First-principles data

r²SCAN+rVV10 gives Chevrel-phase Mo6LaSe8 a formation energy of -0.89 eV per atom.